When 10H-SiC [P3m1] (at 300 K) is calculated with r2SCAN meta-GGA, the lattice thermal conductivity κL is 350 W/mK, the lattice thermal conductivity κ_pure of isotopically pure material is 390 W/mK, the lattice thermal conductivity κL for 100 nm grains is 84 W/mK, the lattice component of thermal diffusivity is 160 mm²/s, the isochoric heat capacity per unit volume is 2.14 MJ/(m³ K) and the heat-capacity-weighted anharmonic linewidth-to-frequency ratio in percent is 0.13. In the lab, SiC (phase not stated) shows a thermal conductivity of 4.9 W/(cm K), or 490 W/(m K) (substrate).